Calculations on the TS for the abstraction Ga(C2H5)3 + NH2 → Ga(CH3CH)(C2H5)2 + NH3 in the gas phase (doublet path) with ωB97X-D3(BJ) yield a C-H distance (breaking bond) of 1.37 Å, a C-H Mayer bond order (breaking bond) of 0.51, a N-H distance (forming bond) of 1.38 Å and a N-H Mayer bond order (forming bond) of 0.36.
Calculations on the gas-phase abstraction Al(CH3CH(CH3)O)(CH3)2 + F → Al(CH3CH(CH3)O)(CH2)(CH3) + HF with ωB97X-D3(BJ) yield a C-H distance (reacting bond in the first reactant) of 1.10 Å, a C-H Mayer bond order (reacting bond in the first reactant) of 0.93, a Hirshfeld charge on the Al in the first reactant of 0.61 e and a Hirshfeld charge on the C at the reaction site in the first reactant of -0.31 e.
Calculations on the transition state of the gas-phase abstraction Rh(EtCp)(chd) + CH3 → Rh(cyclo[C(CHCH3)CHCHCHCH])(chd) + CH4 (doublet path; chd: 1,3-cyclohexadiene) with ωB97X-D3(BJ) yield a C-H distance (breaking bond) of 1.28 Å, a C-H Mayer bond order (breaking bond) of 0.55, a C-H distance (forming bond) of 1.43 Å and a C-H Mayer bond order (forming bond) of 0.48.
Calculations on the reactant complex of the gas-phase abstraction Hf(N(CH3)2)3Cp + H → Hf(CH3NCH2)(N(CH3)2)2Cp + H2 (doublet) with ωB97X-D3(BJ) yield a C-H distance (bond that the reaction breaks) of 1.10 Å, a C-H Mayer bond order (bond that the reaction breaks) of 0.93, a H-H distance (bond that the reaction forms) of 2.66 Å and a H-H Mayer bond order (bond that the reaction forms) of 0.00.